{"formula": "SrNa₂SiSe₄", "sg": "I4̄2m", "xc": "WC", "energy of formation [eV per atom]": -1.21}
{"formula": "Au₂CuSn₃", "sg": "R3̄c", "xc": "SevenNet-l3i5 (machine-learned potential)", "energy of formation [eV per atom]": -0.13}
{"formula": "Ru4O5", "sg": "Cmcm", "xc": "HSE06", "energy of formation [eV per atom]": -0.35}
{"formula": "Sn₄Se₅Te₃", "sg": "P3m1", "xc": "r²SCAN", "remark": "doubtful: it includes the strain energy of another functional's geometry", "energy of formation [eV per atom]": -0.08}
{"formula": "WBaAs₃", "sg": "C2/m", "xc": "LAK", "remark": "doubtful: it includes the strain energy of another functional's geometry", "energy of formation [eV per atom]": -0.28}
{"formula": "CsCl-type YSb", "sg": "Pm3̄m", "xc": "MS-PBEl", "energy of formation [eV per atom]": -0.87, "measured": "YSb (NaCl type, Fm-3m): formation enthalpy = -53 kcal/mol"}
{"formula": "SrCd2Bi2", "sg": "P-3m1", "xc": "LDA", "energy of formation [eV per atom]": -0.37}
{"formula": "GaFeMo₂N", "sg": "P4/mmm", "xc": "r²SCAN", "energy of formation [eV per atom]": -0.16}
{"formula": "ZnMgTe₂", "sg": "P3m1", "xc": "HSE06", "energy of formation [eV per atom]": -0.81}
{"formula": "Pt₄Mo", "sg": "R3̄m", "xc": "WC", "energy of formation [eV per atom]": -0.14}
{"formula": "In₂Ag₄Ca₃", "sg": "C2/m", "xc": "r²SCAN", "energy of formation [eV per atom]": -0.36}
{"formula": "InSn₂N", "sg": "R3m", "xc": "PBEsol", "energy of formation [eV per atom]": 0.18}